Compound  Method  Main EELS peak energy (TDDFT) [eV]
MnP-type PtSi  time-dependent LDA  22.6